## La2Pd4CuGa3 [P-4m2]
r2SCAN results
formation enthalpy: -0.79 eV per atom

## monoclinic thallium titanium oxide Tl2Ti2O7 [C2/m, No. 12]
SevenNet-l3i5 (machine-learned potential) results
formation enthalpy: -1.93 eV per atom

## orthorhombic intermetallic Ti2Au3 [Cmcm, No. 63]
r2SCAN results
formation enthalpy: -0.48 eV per atom

## trigonal TaMo3S5Te3 [P3m1, No. 156]
SCAN+rVV10 results
formation enthalpy: -0.74 eV per atom

## orthorhombic Cu2SiTe3 [Imm2, No. 44]
HSE06 results
formation enthalpy: -0.19 eV per atom

## monoclinic Ba8Te3SeH8 [C2/m, No. 12]
N12 results
remark: doubtful: it includes the strain energy of another functional's geometry
formation enthalpy: -0.88 eV per atom

## Hf2TaZrS8 [P3m1]
rSCAN results
remark: doubtful: it includes the strain energy of another functional's geometry
formation enthalpy: -1.64 eV per atom

## Zn2HfGeO6 [R3]
HSE06 results
remark: doubtful: it includes the strain energy of another functional's geometry
formation enthalpy: -2.20 eV per atom